First-principles data

formula	case	method	remark	result
adsorbate-free Ru(0001)	Br atom (bonded to 3 Ru of the surface; one of 3 alike) of reacted SiBr4 (split into BrSi (on Ru) and 3 × Br (on Ru)), coverage 0.99 per nm²	PBEsol ΔSCF on r2SCAN+rVV10 geometries	its lab check passed, but had no case like this; other products may be lower	core-level Br 3d5/2 binding energy (from the Fermi level, calibrated to one measured line) 69.37 eV
a-Al₂O₃ (7.2 F/nm²)	Br atom (bonded to H, and to Al of the surface; donating an H bond to F) of intact adsorbed HBr, coverage 0.90 per nm²	HSE06 ΔSCF on r2SCAN+rVV10 geometries	its lab check passed, but had no case like this; one small patch, and a learned potential made the glass; the surface is metastable, as it has a lower form; a bond of the surface opens	core-level Br 3d5/2 binding energy (from the vacuum level of the adsorbate-free surface, calibrated to one measured line) 77.11 eV